Simulation summary

Formula	Case	Functional	Remark	(+3/+2) charge transition level above the a-InGa₃Zn₂O₈ VBM [eV]
V_O–N complex near the a-Al₂O₃/a-InGa₃Zn₂O₈ interface	1.1 Å into the a-InGa₃Zn₂O₈ from interface 1	HISS	one site in one model; includes a wider rearrangement of the stack; the same calculation in HSE06 missed its lab check	2.57